Calculated properties

When Cs2SrPbF6 in Fm-3m is calculated with DFT-r2SCAN, the conduction-band effective mass is 1.00 m_e. We ran DFT-r2SCAN on gold indium silicide (Au₃In₂Si) in Cmcm, no. 63 and found that its interband contribution to ε_2 at 3 eV is 8.7 and its interband contribution to ε_2 at 5 eV is 4.2. We ran r2SCAN with spin–orbit coupling on CON6 in Pnma and found that its valence-band spin splitting is 0.00 meV, its coefficient α of the SOC-induced valence-band spin splitting is 0.00 eV Å, its conduction-band spin splitting is 0.00 meV and its SOC-induced spin-splitting parameter α (conduction band) is 0.00 eV Å. When BBa₄O₁₂Re₂ in Cm, no. 8 is calculated with DFT-r2SCAN, the 2p orbital population per O atom (occupied states) is 4.9 and the mean energy of the filled oxygen 2p states measured from the valence band edge is -4.52 eV. When the Zr-Pd-In compound ZrPd₈In₂ in C2/m, no. 12 is calculated with DFT-r2SCAN, the nearest-neighbour bond length d(Pd–In) is 2.71 Å, the nearest-neighbour bond length d(Zr–Pd) is 2.76 Å and the minimum Pd–Pd interatomic distance is 2.77 Å. We ran DFT-r2SCAN on the Au-In-Ga compound Au₂InGa₃ in P4̄m2, no. 115 and found that its Bader partial charge averaged over Au sites is -1.10 e, its Bader partial charge averaged over In sites is 0.67 e and its Bader partial charge averaged over Ga sites is 0.51 e. We ran DFT-r2SCAN on Sc4Ni2Pd in R-3m and found that its mean imaginary dielectric constant ε₂ due to interband transitions at wavelengths of 800 to 2500 nm is 34. We ran r2SCAN+rVV10 on CaZrBi2 in R-3m and found that its atomic volume is 29.6 A^3/atom. We ran DFT-r2SCAN on the Sr-Rh-Ag compound Sr₄RhAg₂ in C2/m, no. 12 and found that its B_0 is 27 GPa. We ran DFT-r2SCAN on N₂Pa₂Po in I4/mmm, no. 139 and found that its Pa spin moment magnitude (with SOC) is 0.54 Bohr magnetons and its net spin moment with SOC is 1.85 μB per formula unit. We ran r2SCAN with spin–orbit coupling on CdSeF6 in R-3 and found that its valence-band spin splitting is 0.00 meV, its coefficient α of the SOC-induced valence-band spin splitting is 0.00 eV Å, its conduction-band spin splitting is 0.00 meV and its SOC-induced spin-splitting parameter α (conduction band) is 0.00 eV Å. We ran r2SCAN with spin–orbit coupling on AcIK₂O₆ in Fm3̄m, no. 225 and found that its energy separation between the VBM and the split-off band is 0.018 eV, its valence-band spin splitting is 0.00 meV, its coefficient α of the SOC-induced valence-band spin splitting is 0.00 eV Å, its conduction-band spin splitting is 0.00 meV and its SOC-induced spin-splitting parameter α (conduction band) is 0.00 eV Å.